Simulation summary

compound, space group, theory, ρ_calc [g/cc], energy relative to competing phases [meV/atom], cohesive energy (E_coh) [eV atom⁻¹], DOS at the Fermi level [per eV per atom]
As2BaCr2, No. 139, r2SCAN, 5.75, -62, 3.69, 0.56